| formula | symmetry | system | method | rigid decohesion energy at an opening of 0.25 Å [J/m2] | rigid decohesion energy at an opening of 0.45 Å [J/m2] | rigid decohesion energy at an opening of 0.65 Å [J/m2] | rigid decohesion energy at an opening of 0.9 Å [J/m2] | rigid decohesion energy at an opening of 1.4 Å [J/m2] | rigid decohesion energy at an opening of 2.2 Å [J/m2] |
|---|---|---|---|---|---|---|---|---|---|
| gallium nitride (GaN) | No. 186 | (10-10) cleavage through a layer of substitutional Y on Ga sites, hexagonal wurtzite, yttrium sheet concentration 1.51 atoms per nm² or 1 for every 4 primitive 2D cells, uncharged cell, split between atomic planes spaced 1.84 Å, each surface exposing both Ga and N | DFT-r2SCAN | 0.467 | 1.132 | 1.816 | 2.564 | 3.567 | 4.237 |